Crystal, Symmetry, Functional, Result, measured
Cl6Cs2PTl, Fm-3m, HSE, computed least direct gap 1.66 eV, -
Cs2F6MoTl, Fm-3m, r2SCAN+U, density 5.40 g/cm³; energy above competing phases -24 meV/atom, "density 5.32 g/cm³ (elpasolite, powder)"